{"formula": "C11H14N2OS", "sg": "P-1", "xc": "r²SCAN+rVV10", "formation enthalpy [eV/atom]": -0.16}
{"formula": "Ac₂ZnTiO₆", "sg": "P4mm", "xc": "r²SCAN", "formation enthalpy [eV/atom]": -3.23}
{"formula": "NbNiGa", "sg": "F-43m", "xc": "r²SCAN", "formation enthalpy [eV/atom]": -0.44}
{"formula": "CaCu₂Si", "sg": "R3m", "xc": "r²SCAN", "formation enthalpy [eV/atom]": -0.29}
{"formula": "Y₃Cu", "sg": "P4/mmm", "xc": "r²SCAN", "formation enthalpy [eV/atom]": -0.06}
{"formula": "VNiGe", "sg": "P2₁/m", "xc": "r²SCAN", "formation enthalpy [eV/atom]": -0.38}
{"formula": "La₆RhZn₅", "sg": "Immm", "xc": "r²SCAN", "formation enthalpy [eV/atom]": -0.40}
{"formula": "Yb2OsB6", "sg": "Pbam", "xc": "r²SCAN", "formation enthalpy [eV/atom]": -0.63}
{"formula": "Cs₂KAcBr₆", "sg": "P2₁/c", "xc": "r²SCAN+rVV10", "formation enthalpy [eV/atom]": -2.15}
{"formula": "RbAgS", "sg": "Cmcm", "xc": "r²SCAN+rVV10", "formation enthalpy [eV/atom]": -0.78}
{"formula": "Ti₃Fe₄P₄", "sg": "Immm", "xc": "r²SCAN", "formation enthalpy [eV/atom]": -0.82}
{"formula": "Cs₂MnCl₄F₂", "sg": "I4/mmm", "xc": "r²SCAN+U+rVV10", "formation enthalpy [eV/atom]": -2.09}
{"formula": "VPd₅Pt₅", "sg": "P1", "xc": "r²SCAN", "formation enthalpy [eV/atom]": -0.18}
{"formula": "Sc₂PtZn", "sg": "P4/mmm", "xc": "r²SCAN", "formation enthalpy [eV/atom]": -0.89}
{"formula": "KNp(AsO₄)₂", "sg": "C2/m", "xc": "r²SCAN+U", "formation enthalpy [eV/atom]": -2.06}
{"formula": "ordered BaRh₂Sb₁.₅As₀.₅", "sg": "P-4m2", "xc": "r²SCAN", "formation enthalpy [eV/atom]": -0.78}
{"formula": "GaV₄N₂S", "sg": "P-6m2", "xc": "r²SCAN", "formation enthalpy [eV/atom]": -0.97}
{"formula": "La₂NiPaS₅", "sg": "Cmc2₁", "xc": "r²SCAN", "formation enthalpy [eV/atom]": -2.01}
{"formula": "Nb₂V₃Al", "sg": "P6₃/mmc", "xc": "r²SCAN", "formation enthalpy [eV/atom]": -0.16}
{"formula": "Na₂U₂O₅F₂", "sg": "I4/mmm", "xc": "r²SCAN+U", "formation enthalpy [eV/atom]": -3.23}
{"formula": "ordered Mg₂IrSn₀.₅Si₀.₅", "sg": "P-6m2", "xc": "r²SCAN", "formation enthalpy [eV/atom]": -0.48}
{"formula": "MoSI", "sg": "F-43m", "xc": "r²SCAN", "formation enthalpy [eV/atom]": -0.73}
{"formula": "Cs₂LiWF₆", "sg": "Pmmn", "xc": "r²SCAN+U", "formation enthalpy [eV/atom]": -2.90}
{"formula": "La5Sn2As", "sg": "I4/mcm", "xc": "r²SCAN", "formation enthalpy [eV/atom]": -0.89}